## rock-salt NaF (Fm-3m), +2% biaxial strain in the (111) plane
PBE0@PBE results
theoretical energy gap: 8.83 eV
observed: unstrained NaF (Fm-3m): band gap 11.5 eV (approximate value)

## Co4GaGe3 (R3), +2% biaxial strain in the (11-20) plane, other dimensions held
DFT (LDA) results
electronic DOS in a window of about ±0.2 eV centered on the Fermi energy: 0.871 states/eV per atom
spin polarization near EF: -30.90 %
maximum local spin moment: 0.203 μ_B

## Cu2In2Se3S (C2), +1.6% uniaxial strain along [010]
DFT-PBE results
remark: doubtful
average transverse strain: -0.589 %

## B2CS (R3m, rhombohedral), -2.4% biaxial strain in the (11-20) plane
revPBE results
theoretical energy gap: 0.73 eV